Compound	Space group	System	Functional	Remark	Result
AlCu3	Pmmn	vacant aluminum site, with the a axis shorter than b	r2SCAN + transition-state theory with r2SCAN vibrations	this method missed its lab check on diffusion in compounds; its lowest form is Cu vacancy plus Cu on Al's site	log10(D_defect,c / cm² s⁻¹) at 300 °C -37.2
the Si adatom on Si-terminated CsCl-type OsSi(111)	-	ideal cut, lowest-energy termination	RPBE + transition-state theory with r2SCAN vibrations	the same calculation in r2SCAN missed its lab check on pure metals' adatoms; this ideal face wouldn't be stable in equilibrium	lg D_defect (D in cm²/s, 300 °C) -7.0
niobium trialuminide (Al3Nb)	I4/mmm	vacant aluminum site, D022 structure	PBEsol + transition-state theory with r2SCAN vibrations	the same calculation in r2SCAN missed its lab check on diffusion in compounds	log10(D_defect,c / cm² s⁻¹) at 300 °C -11.8
the Al vacancy on Al-terminated C15 Al2Lu(111)	-	ideal cut, lowest-energy termination	RPBE + transition-state theory with r2SCAN vibrations	the same calculation in r2SCAN missed its lab check on pure metals' adatoms	lg D_defect (D in cm²/s, 300 °C) -7.6; base-10 logarithm of the surface mass-transport coefficient δD in cm³ s⁻¹ at 100 °C, stoichiometric material -30.2; base-10 logarithm of the surface mass-transport coefficient δD in cm³ s⁻¹ at 300 °C, stoichiometric material -22.7; base-10 logarithm of the surface mass-transport coefficient δD in cm³ s⁻¹ at 400 °C, stoichiometric material -20.7
Al vacancy on Al-terminated θ-CuAl2(110)	-	top atoms shifted to the lowest form found in the cut's own cell	r2SCAN + transition-state theory with r2SCAN vibrations	this method missed its lab check on pure metals' adatoms; the path runs obliquely to this direction	log10 of the defect diffusivity perpendicular to [1-11] in cm²/s at 300 °C -8.4; base-10 logarithm of the surface mass-transport coefficient δD in cm³ s⁻¹ across [1-11] at 100 °C, stoichiometric material -26.4; base-10 logarithm of the surface mass-transport coefficient δD in cm³ s⁻¹ across [1-11] at 300 °C, stoichiometric material -20.8; base-10 logarithm of the surface mass-transport coefficient δD in cm³ s⁻¹ across [1-11] at 400 °C, stoichiometric material -19.3
AlCu	C2/m	substitutional Al on the Cu sublattice paired with a single Cu vacancy, cell with β = 125°	RPBE + transition-state theory with r2SCAN vibrations	the same calculation in r2SCAN missed its lab check on diffusion in compounds; a lower path may exist	log10(D_defect,a / cm² s⁻¹) at 300 °C -12.6
Al3Ni	Pnma	Al on Ni's site paired with one Ni vacancy	RPBE + transition-state theory with r2SCAN vibrations	the same calculation in r2SCAN missed its lab check on diffusion in compounds; a lower path may exist	log10(D_defect,a / cm² s⁻¹) at 300 °C -22.8
pentatitanium trisilicide (Ti5Si3)	P63/mcm	vacant titanium site	RPBE + transition-state theory with r2SCAN vibrations	the same calculation in r2SCAN missed its lab check on diffusion in compounds	log10 D_defect (cm²/s) at 300 °C, in-plane (⊥ c) -26.0
Al3Os2	I4/mmm	substitutional Al on the Os sublattice paired with a single Os vacancy	r2SCAN + transition-state theory with r2SCAN vibrations	this method missed its lab check on diffusion in compounds; uses lower magnetic states in which it wasn't relaxed	log10 D_defect (cm²/s) at 300 °C, in-plane (⊥ c) -24.6
Al5W	P6322	W on Al's site paired with one Al vacancy	RPBE + transition-state theory with r2SCAN vibrations	the same calculation in r2SCAN missed its lab check on diffusion in compounds; a lower path may exist	log10 D_defect (cm²/s) at 300 °C, in-plane (⊥ c) -18.1
dinickel silicide (Ni2Si)	Pnma	vacant nickel site	RPBE + transition-state theory with r2SCAN vibrations	the same calculation in r2SCAN missed its lab check on diffusion in compounds	log10(D_defect,a / cm² s⁻¹) at 300 °C -12.2
Ru2Si	Pnma	Si vacancy	r2SCAN + transition-state theory with r2SCAN vibrations	this method missed its lab check on diffusion in compounds; its lowest form is Ru vacancy plus Ru on Si's site	log₁₀ of the defect's own diffusivity parallel to b (cm²/s, not multiplied by defect concentration) at 300 °C -19.0